{"compound": "Cu2HgSiSe3.583S0.417", "space_group": "Pmn21, No. 31", "system": "random substitutional alloy", "method": "r2SCAN", "volume per atom [Å^3/atom]": 22.2}
{"compound": "IrRhP", "space_group": "Fm-3m, No. 225", "system": "random substitutional alloy", "method": "r2SCAN", "volume per atom [Å^3/atom]": 14.1}